With DFT-HSE06, we obtain for a near-interface V_Si at SiO2/4H-SiC(1-100) (1.0 Å into the 4H-SiC from interface 1, at a site bonded to 3 C + 1 O) (remark: one site in one model; shallow levels aren't counted; the defect moves or rebonds away from this site; includes a wider rearrangement of the stack) a lowest-formation-energy charge state with the Fermi level at the valence band edge of 4H-SiC of 3 e and an equilibrium defect charge with EF aligned to the bottom of the conduction band of 4H-SiC of -1 e.